DFT results

Crystal; Case; Functional; Remark; Result
In-Zn-O in the amorphous phase (In:Zn at. ratio 1:2); "Zn atom (bonded to 4 O; 3.90 Å from the defect) at an O vacancy (charge 0; the missing O was bonded to 1 In and 2 Zn; nearest metals Zn at 1.6 Å, Zn at 1.6 Å, In at 1.9 Å, Zn at 3.3 Å and Zn at 3.4 Å)"; DFT-r2SCAN; "not checked against measurements; a learned potential made the glass; with the core hole its sign may differ"; "initial-state Zn 1s binding-energy shift (relative to its element's mean in the defect-free film) -0.17 eV; initial-state Zn 1s binding-energy shift (relative to the same atom without the defect) -0.04 eV"
amorphous oxide with a metal composition of In:Ga:Zn = 1:1:4; "Zn atom (bonded to 5 O; to 4 O without the defect; 3.72 Å from the defect) at interstitial H (charge +1; as a hydroxyl; nearest metals Zn at 2.4 Å, Ga at 2.4 Å, Zn at 2.6 Å, In at 2.7 Å and Ga at 2.8 Å)"; DFT-r2SCAN; "not checked against measurements; a learned potential made the glass; includes a lasting rearrangement of the glass; without the cell's charged background, about 0.2 eV higher per unit of positive charge; with the core hole its sign may differ"; "initial-state Zn 1s binding-energy shift (relative to its element's mean in the defect-free film) 0.29 eV; initial-state Zn 1s binding-energy shift (relative to the same atom without the defect) 0.06 eV"
amorphous oxide with a metal composition of In:Ga:Zn = 5:1:3; "Zn atom (bonded to 4 O; 3.94 Å from the defect) at an O vacancy holding one H (charge +1; as H on metal; the missing O was bonded to 1 In, 1 Ga and 1 Zn; nearest metals Ga at 1.7 Å, Zn at 1.8 Å, In at 2.3 Å, Zn at 3.4 Å and In at 3.5 Å)"; DFT-r2SCAN; "not checked against measurements; a learned potential made the glass; without the cell's charged background, about 0.2 eV higher per unit of positive charge; with the core hole its sign may differ"; "initial-state Zn 1s binding-energy shift (relative to its element's mean in the defect-free film) 0.12 eV; initial-state Zn 1s binding-energy shift (relative to the same atom without the defect) 0.01 eV"
amorphous oxide with a metal composition of In:Ga:Zn = 1:3:2; "Zn atom (bonded to 3 O and 1 H; to 3 O without the defect; 2.00 Å from the defect) at interstitial H (charge -1; as H on metal; nearest metals Zn at 1.8 Å, In at 2.0 Å, Zn at 2.0 Å, Ga at 3.1 Å and Zn at 3.6 Å)"; DFT-r2SCAN; "not checked against measurements; a learned potential made the glass; usually not the lowest form at this charge; includes a lasting rearrangement of the glass; without the cell's charged background, about 0.2 eV higher per unit of positive charge; with the core hole its sign may differ"; "initial-state Zn 1s binding-energy shift (relative to its element's mean in the defect-free film) 0.68 eV; initial-state Zn 1s binding-energy shift (relative to the same atom without the defect) -0.09 eV"
amorphous oxide with a metal composition of In:Ga:Zn = 2:3:1; "Zn atom (neighbours O at 1.89, 1.95, 1.98 and 2.30 Å; nearest metal Ga at 3.00 Å), undefected host, quenched structure no. 5"; DFT-r2SCAN; "not checked against measurements; a learned potential made the glass"; initial-state Zn 1s binding-energy shift (relative to its element's mean in the defect-free film) -0.14 eV
amorphous In-Zn oxide (In:Zn = 1:1); "Zn atom (bonded to 4 O; 3.39 Å from the defect) at an O vacancy holding one H (charge +1; as H on metal; the missing O was bonded to 1 In and 2 Zn; nearest metals Zn at 1.8 Å, In at 2.1 Å, Zn at 2.4 Å, Zn at 3.4 Å and Zn at 3.5 Å)"; DFT-r2SCAN; "not checked against measurements; a learned potential made the glass; the structure isn't a minimum in HSE06; without the cell's charged background, about 0.2 eV higher per unit of positive charge; with the core hole its sign may differ"; "initial-state Zn 1s binding-energy shift (relative to its element's mean in the defect-free film) 0.08 eV; initial-state Zn 1s binding-energy shift (relative to the same atom without the defect) 0.05 eV"
In-Zn-O in the amorphous phase (In:Zn at. ratio 1:5); "Zn atom (bonded to 5 O; to 4 O without the defect; 2.41 Å from the defect) at interstitial H (charge +1; as a hydroxyl; nearest metals Zn at 2.4 Å, Zn at 2.4 Å, Zn at 2.5 Å, Zn at 2.8 Å and Zn at 2.8 Å)"; DFT-r2SCAN; "not checked against measurements; a learned potential made the glass; without the cell's charged background, about 0.2 eV higher per unit of positive charge; with the core hole its sign may differ"; "initial-state Zn 1s binding-energy shift (relative to its element's mean in the defect-free film) -0.06 eV; initial-state Zn 1s binding-energy shift (relative to the same atom without the defect) 0.34 eV"
amorphous Ga-Zn oxide (Ga:Zn = 2:1); "Zn atom (bonded to 4 O; 3.54 Å from the defect) at interstitial H (charge +1; as a hydroxyl; nearest metals Ga at 2.5 Å, Zn at 2.6 Å, Ga at 3.2 Å, Zn at 3.3 Å and Ga at 3.3 Å)"; DFT-r2SCAN; "not checked against measurements; a learned potential made the glass; includes a lasting rearrangement of the glass; without the cell's charged background, about 0.2 eV higher per unit of positive charge; with the core hole its sign may differ"; "initial-state Zn 1s binding-energy shift (relative to its element's mean in the defect-free film) 0.91 eV; initial-state Zn 1s binding-energy shift (relative to the same atom without the defect) 0.00 eV"
Ga-Zn-O in the amorphous phase (Ga:Zn at. ratio 5:1); "Zn atom (bonded to 4 O; 2.71 Å from the defect) at an O vacancy holding two H (charge 0; as two H on metals; the missing O was bonded to 3 Ga; nearest metals Ga at 1.7 Å, Ga at 1.9 Å, Ga at 2.1 Å, Zn at 2.9 Å and Ga at 3.0 Å)"; DFT-r2SCAN; "not checked against measurements; a learned potential made the glass; with the core hole its sign may differ"; "initial-state Zn 1s binding-energy shift (relative to its element's mean in the defect-free film) 0.07 eV; initial-state Zn 1s binding-energy shift (relative to the same atom without the defect) 0.01 eV"
Ga-Zn-O in the amorphous phase (Ga:Zn at. ratio 1:5); "Zn atom (bonded to 4 O and 1 H; to 4 O without the defect; 2.02 Å from the defect) at interstitial H (charge -1; as H on metal; nearest metals Zn at 1.7 Å, Zn at 2.0 Å, Zn at 2.4 Å, Zn at 2.5 Å and Zn at 2.9 Å)"; DFT-r2SCAN; "not checked against measurements; a learned potential made the glass; usually not the lowest form at this charge; without the cell's charged background, about 0.2 eV higher per unit of positive charge; with the core hole its sign may differ"; "initial-state Zn 1s binding-energy shift (relative to its element's mean in the defect-free film) -0.08 eV; initial-state Zn 1s binding-energy shift (relative to the same atom without the defect) -0.10 eV"
amorphous oxide with a metal composition of In:Ga:Zn = 3:1:1; "Zn atom (neighbours O at 1.85, 1.86, 2.06 and 2.41 Å; nearest metal In at 2.87 Å; 2.63 Å from the defect) at an O vacancy (charge +2; the missing O was bonded to 2 In and 2 Zn; nearest metals Zn at 2.2 Å, In at 2.5 Å, Zn at 2.6 Å, In at 2.7 Å and Zn at 3.6 Å)"; DFT-r2SCAN; "not checked against measurements; a learned potential made the glass; without the cell's charged background, about 0.2 eV higher per unit of positive charge; with the core hole its sign may differ"; "initial-state Zn 1s binding-energy shift (relative to its element's mean in the defect-free film) 1.01 eV; initial-state Zn 1s binding-energy shift (relative to the same atom without the defect) 0.90 eV"
amorphous oxide with a metal composition of In:Ga:Zn = 1:1:2; "Zn atom (bonded to 4 O; 2.54 Å from the defect) at interstitial H (charge +1; as a hydroxyl; nearest metals Ga at 2.4 Å, Zn at 2.5 Å, Ga at 2.7 Å, Zn at 2.8 Å and In at 2.9 Å)"; DFT-r2SCAN; "not checked against measurements; a learned potential made the glass; without the cell's charged background, about 0.2 eV higher per unit of positive charge; with the core hole its sign may differ"; "initial-state Zn 1s binding-energy shift (relative to its element's mean in the defect-free film) 0.35 eV; initial-state Zn 1s binding-energy shift (relative to the same atom without the defect) 0.58 eV"
amorphous In-Zn oxide (In:Zn = 1:3); "Zn atom (bonded to 4 O; 3.81 Å from the defect) at an O vacancy (charge +2; the missing O was bonded to 1 In and 3 Zn; nearest metals Zn at 2.4 Å, In at 2.4 Å, Zn at 2.5 Å, Zn at 2.7 Å and Zn at 2.9 Å)"; DFT-r2SCAN; "not checked against measurements; a learned potential made the glass; without the cell's charged background, about 0.2 eV higher per unit of positive charge; with the core hole its sign may differ"; "initial-state Zn 1s binding-energy shift (relative to its element's mean in the defect-free film) 0.13 eV; initial-state Zn 1s binding-energy shift (relative to the same atom without the defect) 0.14 eV"
amorphous oxide with a metal composition of In:Ga:Zn = 3:1:2; "Zn atom (neighbours O at 1.91, 1.95 and 2.07 Å; H at 1.65 Å; nearest metal Zn at 2.72 Å; 1.65 Å from the defect) at an O vacancy with one H 2.8 Å away (charge -1; as H on metal; the missing O was bonded to 2 In, 1 Ga and 1 Zn; the metals nearest to the vacant site are In at 1.5 Å, In at 2.1 Å, Zn at 2.2 Å, Ga at 2.2 Å and Ga at 3.4 Å)"; DFT-r2SCAN; "not checked against measurements; a learned potential made the glass; metals trap two of the electrons, and in HSE06 such forms are almost never as stable as charge +1; without the cell's charged background, about 0.2 eV higher per unit of positive charge; with the core hole its sign may differ"; "initial-state Zn 1s binding-energy shift (relative to its element's mean in the defect-free film) -0.11 eV; initial-state Zn 1s binding-energy shift (relative to the same atom without the defect) 0.33 eV"
amorphous oxide with a metal composition of In:Ga:Zn = 2:1:3; "Zn atom (with a share of the trapped electrons; neighbours O at 2.01, 2.04 and 2.14 Å; nearest metal In at 2.67 Å; 4.14 Å from the defect) at an O vacancy holding one H (charge -1; as H on metal; the missing O was bonded to 3 In; nearest metals In at 2.1 Å, In at 2.6 Å, In at 2.6 Å, Ga at 2.6 Å and Ga at 3.1 Å)"; DFT-r2SCAN; "not checked against measurements; a learned potential made the glass; the structure isn't a minimum in HSE06; it may ionize in a larger cell; metals trap two of the electrons, and in HSE06 such forms are almost never as stable as charge +1; without the cell's charged background, about 0.2 eV higher per unit of positive charge; with the core hole its sign may differ"; "initial-state Zn 1s binding-energy shift (relative to its element's mean in the defect-free film) 0.34 eV; initial-state Zn 1s binding-energy shift (relative to the same atom without the defect) 0.29 eV"
amorphous In-Ga-Zn oxide (In:Ga:Zn = 2:1:2); "Zn atom (bonded to 5 O; to 4 O without the defect; 3.31 Å from the defect) at an O vacancy with one H 3.2 Å away (charge -1; as H on metal; the missing O was bonded to 1 In, 1 Ga and 2 Zn; the metals nearest to the vacant site are Ga at 1.5 Å, In at 1.9 Å, Zn at 2.2 Å, In at 3.0 Å and In at 3.6 Å)"; DFT-r2SCAN; "not checked against measurements; a learned potential made the glass; metals trap two of the electrons, and in HSE06 such forms are almost never as stable as charge +1; without the cell's charged background, about 0.2 eV higher per unit of positive charge; with the core hole its sign may differ"; "initial-state Zn 1s binding-energy shift (relative to its element's mean in the defect-free film) -0.36 eV; initial-state Zn 1s binding-energy shift (relative to the same atom without the defect) -0.30 eV"
amorphous oxide with a metal composition of In:Ga:Zn = 1:3:6; "Zn atom (bonded to 4 O; 3.65 Å from the defect) at interstitial H (charge -1; as H on metal; nearest metals Zn at 1.7 Å, Zn at 1.8 Å, Zn at 1.9 Å, Zn at 2.4 Å and Ga at 3.1 Å)"; DFT-r2SCAN; "not checked against measurements; a learned potential made the glass; usually not the lowest form at this charge; includes a lasting rearrangement of the glass; without the cell's charged background, about 0.2 eV higher per unit of positive charge; with the core hole its sign may differ"; "initial-state Zn 1s binding-energy shift (relative to its element's mean in the defect-free film) 0.14 eV; initial-state Zn 1s binding-energy shift (relative to the same atom without the defect) 0.00 eV"
amorphous In-Ga-Zn oxide (In:Ga:Zn = 1:2:1); "Zn atom (neighbours O at 1.93, 1.94, 1.95 and 1.97 Å; nearest metal Ga at 3.10 Å), defect-free, quenched sample 6"; DFT-r2SCAN; "not checked against measurements; a learned potential made the glass"; initial-state Zn 1s binding-energy shift (relative to its element's mean in the defect-free film) -0.45 eV
Ga-Zn-O in the amorphous phase (Ga:Zn at. ratio 1:1); "Zn atom (bonded to 3 O and 1 H; to 4 O without the defect; 1.90 Å from the defect) at an O vacancy holding one H (charge -1; as H on metal; the missing O was bonded to 2 Ga and 2 Zn; nearest metals Ga at 1.1 Å, Ga at 1.7 Å, Zn at 2.3 Å, Zn at 2.4 Å and Zn at 3.5 Å)"; DFT-r2SCAN; "not checked against measurements; a learned potential made the glass; metals trap two of the electrons; without the cell's charged background, about 0.2 eV higher per unit of positive charge; with the core hole its sign may differ"; "initial-state Zn 1s binding-energy shift (relative to its element's mean in the defect-free film) 0.66 eV; initial-state Zn 1s binding-energy shift (relative to the same atom without the defect) 0.42 eV"
amorphous oxide with a metal composition of In:Ga:Zn = 3:2:1; "Zn atom (bonded to 4 O; 3.04 Å from the defect) at interstitial H (charge -1; as a hydroxyl; nearest metals Ga at 2.5 Å, In at 2.6 Å, Zn at 2.6 Å, Zn at 3.0 Å and In at 3.1 Å)"; DFT-r2SCAN; "not checked against measurements; a learned potential made the glass; it may ionize in a larger cell; metals trap two of the electrons, and in HSE06 such forms are almost never as stable as charge +1; includes a lasting rearrangement of the glass; without the cell's charged background, about 0.2 eV higher per unit of positive charge; with the core hole its sign may differ"; "initial-state Zn 1s binding-energy shift (relative to its element's mean in the defect-free film) 0.21 eV; initial-state Zn 1s binding-energy shift (relative to the same atom without the defect) 0.01 eV"
Ga-Zn-O in the amorphous phase (Ga:Zn at. ratio 1:2); "Zn atom (bonded to 4 O; 3.29 Å from the defect) at an O vacancy holding one H (charge +1; as H on metal; the missing O was bonded to 2 Ga and 1 Zn; nearest metals Zn at 1.9 Å, Ga at 2.0 Å, Ga at 2.4 Å, Zn at 3.2 Å and Ga at 3.3 Å)"; DFT-r2SCAN; "not checked against measurements; a learned potential made the glass; without the cell's charged background, about 0.2 eV higher per unit of positive charge; with the core hole its sign may differ"; "initial-state Zn 1s binding-energy shift (relative to its element's mean in the defect-free film) -0.05 eV; initial-state Zn 1s binding-energy shift (relative to the same atom without the defect) 0.07 eV"